Compound & Space group & Functional & Formation energy [eV per atom] \\
\hline
Ga$_{3}$AlP$_{3}$N & Pm, #6 & DFT (r2SCAN) & -0.52 \\
YAuZnIn & F$\bar{4}$3m, #216 & DFT-PBEsol & -0.56 \\